Calculated properties

crystal & space group & case & method & remark & result \\
\hline
TlSe-type InTe2Tl & I4/mcm, no. 140 & (101)-oriented surface, 5.4 Å thin film & rev-vdW-DF2 & - & ionization energy 5.1 eV \\
SrAg2SbAs & P4/nmm & (100) surface, 6.9 Å film & MS1 & doubtful: it includes the strain energy of another functional's geometry & surface energy γ 0.6 J m-2 \\
ordered Hf0.8Zr0.2C & I4/mmm, no. 139 & (110)-oriented surface, 4.6 Å thin film & r²SCAN & - & WF 2.9 eV \\
MoFePtNi & - & (100) film, about 7 Å thick, with Mn for the outermost Fe & optPBE-vdW & doubtful & WF 4.7 eV \\
In5PdY3 & P31m, no. 157 & neutral missing indium atom (12-fold site), 27-site supercell & r2SCAN+SOC & - & electronic DOS in a window of about ±0.4 eV centered on the Fermi energy 0.367 states/eV per atom \\
NbTi2C3 & P-3m1 & - & HSEsol & - & computed Eg 0.0 eV \\
AgPtRu2 & R3m, no. 160 & (11-20)-oriented surface, 4.1 Å thin film & BEEF-vdW & - & WF 4.8 eV \\
Au3Ca4Zn & Pmm2, no. 25 & - & r²SCAN & - & electronic DOS in a window of about ±0.4 eV centered on the Fermi energy 0.561 states/eV per atom \\
BeP2Rb4 & - & film with its surfaces parallel to the (11-20) planes, around 9 Å in thickness, indices relative to the ordered structure's axes, outermost Be exchanged for Mg & HSEsol & - & computed Eg 0.8 eV \\
Ag2SSnTe3Zn & Cm, no. 8 & arsenic-on-tellurium substitution (site 2 of 2), site fraction 1/12 & GGA-PBEsol & - & computed occupied-unoccupied gap 0.000 eV \\
ordered W0.5Mo0.5S2 & - & neutral sulfur on the molybdenum site in a sheet, 24-site supercell & HSE & - & computed widest band gap in the vicinity of the Fermi level 0.774 eV; computed occupied-unoccupied gap 0.679 eV \\
MoPt5 & P-62m & (10-10) surface, 4.1 Å film & r²SCAN & - & electronic DOS in a window of about ±0.2 eV centered on the Fermi energy 1.546 states/eV per atom \\